When Sb₂TeY₃ in P-3m1 is calculated with r2SCAN+rVV10, the shear modulus μ is 40.3 GPa, the modulus of elasticity is 100 GPa, the Poisson's coefficient ν is 0.24, the mass per unit volume is 6.00 g/cc, the modulus of hydrostatic compression is 65.5 GPa and the universal anisotropy index A^U is 1.2.
We ran r²SCAN on D022-MgAl3 in I4/mmm and found that its shear modulus μ is 40.4 GPa, its modulus of elasticity is 103 GPa, its Poisson's coefficient ν is 0.27, its mass per unit volume is 2.52 g/cc, its modulus of hydrostatic compression is 74.1 GPa and its universal anisotropy index A^U is 0.13.